Calculated properties

We ran hybrid DFT (HSE06) on an Al-for-Hf substitution adjacent to a Si-for-Hf substitution in ordered Hf$_{0.5}$Zr$_{0.5}$O$_{2}$ (space group Pc) (polar orthorhombic phase, Hf and Zr in alternate (001) planes, charge 0, spin 1/2, about C1 symmetry, nucleus: Hf with 7 O at 2.05 to 2.37 Å, 3.6 Å from the atom with the most spin) (remark: a lower, rearranged state exists; the isotropic part lacks core polarization) and found that its isotropic ¹⁷⁷Hf hyperfine coupling a is -7.21 MHz and its axial ¹⁷⁷Hf hyperfine coupling b (A∥ = a + 2b) is 0.71 MHz.
We ran DD-PBE0 on HSE06 geometries on C on O's site next to Mg on Hf's site in monoclinic HfO2 (space group P21/c) (charge -1, spin 1/2, on the O site with 3 Hf at a mean 2.08 Å, about C1 symmetry, nucleus: Hf with 7 O at 2.03 to 2.23 Å, 3.08 Å from the atom with the most spin) (remark: this charge is never the stable one; the isotropic part lacks core polarization) and found that its isotropic ¹⁷⁷Hf hyperfine coupling a is 33.4 MHz and its axial ¹⁷⁷Hf hyperfine coupling b (A∥ = a + 2b) is 1.91 MHz.
We ran hybrid DFT (HSE06) on a Bi-for-Hf substitution in HfSiO$_{4}$ (space group I4$_{1}$/amd) (charge 0, spin 1/2, about D2d symmetry, nucleus: Hf with 8 O at 2.10 to 2.29 Å, 3.65 Å from the atom with the most spin, mean of 4 alike) (remark: the isotropic part lacks core polarization) and found that its isotropic ¹⁷⁷Hf hyperfine coupling a is -4.36 MHz and its axial ¹⁷⁷Hf hyperfine coupling b (A∥ = a + 2b) is -0.16 MHz.
When a Hf-for-La substitution adjacent to a native O interstitial in A-La$_{2}$O$_{3}$ (charge 0, spin 1/2, about Cs symmetry, nucleus: Hf with 5 O at 2.00 to 2.11 Å, part of the defect, 3.32 Å from the atom with the most spin) is calculated with PBEsol on HSE06 geometries (remark: this charge is never the stable one; the isotropic part lacks core polarization), the isotropic ¹⁷⁷Hf hyperfine coupling a is -6.70 MHz and the axial ¹⁷⁷Hf hyperfine coupling b (A∥ = a + 2b) is 2.06 MHz.